{"formula": "amorphous InGaZnO4 of low density (4.75 g/cm³)", "case": "Ga atom (bonded to 4 O at 1.83 to 1.87 Å) (the higher in coupling of 2 such), defect-free, quenched sample 6", "xc": "r²SCAN", "remark": "such values missed their lab check; a learned potential made the glass", "⁷¹Ga quadrupole coupling C_Q (eQV_zz/h) [MHz]": 17.2, "quadrupolar asymmetry parameter ηQ": 0.35}